First-principles data

regular C-C bond site near the 4H-SiC/SiO2 interface (polar (0001)/(000-1) faces, model 4), 1.1 Å into the 4H-SiC from interface 1, the Si face, (0001), of 4H-SiC against SiO2, at a site bonded to 1 C + 3 Si; HISS (remark: one site in one model; the defect moves or rebonds away from this site; the same calculation in HSE06 missed its lab check); (+2/0) charge transition level above the VBM of 4H-SiC: 0.29 eV